With r2SCAN, we obtain for a C substitutional neighboring a Si substitutional in diamond-cubic Ge in Fd-3m, No. 227 (at the measured lattice, charge 0, C3v symmetry, local vibrational mode: the 4th highest of 4) a vibrational frequency in the harmonic approximation of 324 1/cm, a vibrational frequency in the harmonic approximation with the defect's C labelled as ¹³C rather than ¹²C of 323 1/cm and a harmonic wavenumber for ²⁸Si → ³⁰Si isotopic substitution at the Si atom of the defect of 318 1/cm.